compound & symmetry & method & result \\
\hline
NaSr₂OsO₆ & P1̄ & r2SCAN & μ0M 0.088 T; Fermi-level spin polarization 100 % \\
C₂₂H₃₆MnN₆O₁₂ & P1̄ & r2SCAN+rVV10 & μ0M 0.089 T \\
Fe4Al & I4/m & r2SCAN & μ0M 1.95 T; Fermi-level spin polarization -49 % \\
BaZn₂F₇ & P2₁/c & r2SCAN & μ0M 0.089 T; Fermi-level spin polarization -100 % \\
La₃Ir & Cmcm & r2SCAN & μ0M 0.021 T; Fermi-level spin polarization 4 % \\
UFe₂Zn₂₀ & Fd3̄m & r2SCAN & μ0M 0.050 T; Fermi-level spin polarization 17 % \\
CuMnCrSe4 & Imma & r2SCAN & μ0M 0.50 T; Fermi-level spin polarization 78 % \\
Sr₃LaFe₄O₁₂ & Im3̄m & r2SCAN+U & μ0M 0.85 T; Fermi-level spin polarization 100 % \\
Fe3Zn5 & Cmmm & r2SCAN & μ0M 0.83 T; Fermi-level spin polarization -12 % \\
RbZnNpTe₃ & Cmcm & r2SCAN+rVV10 & μ0M 0.22 T \\
TlAgNpCl₆ & P3̄1c & r2SCAN+U & μ0M 0.12 T \\
AgCu₂TiS₄ & I4̄2m & r2SCAN & μ0M 0.061 T; Fermi-level spin polarization -35 % \\
LiCdWF8 & I-4 & r2SCAN+U & μ0M 0.089 T \\
Fe6AlGe & P4/mmm & r2SCAN & μ0M 1.80 T; Fermi-level spin polarization -34 % \\
Ag₅MnTe₆ & C2/m & r2SCAN+rVV10 & μ0M 0.15 T; Fermi-level spin polarization 4 % \\
FeNiRhZn & F-43m & r2SCAN & μ0M 1.07 T; Fermi-level spin polarization -55 % \\
LiMn₅Cl₁₂ & C2/m & r2SCAN+U+rVV10 & μ0M 0.70 T \\
CrTiO₄ & P2₁/c & r2SCAN+U & μ0M 0.39 T; Fermi-level spin polarization 100 % \\
AmMoO₄ & C2/c & r2SCAN+U & μ0M 1.05 T; Fermi-level spin polarization 100 % \\
MgCrAu6 & P4/mmm & r2SCAN & μ0M 0.38 T; Fermi-level spin polarization 0.0 % \\
Rb₂MnPu₂Se₆ & C2/m & r2SCAN+rVV10 & μ0M 0.44 T \\
Hf₄Fe₂Al₅ & P2/m & r2SCAN & μ0M 0.095 T; Fermi-level spin polarization 7 % \\
Sc9Te2 & Cmc21 & r2SCAN & μ0M 0.005 T; Fermi-level spin polarization -1 % \\
ZrMnNi & Imma & r2SCAN & μ0M 0.69 T; Fermi-level spin polarization -13 % \\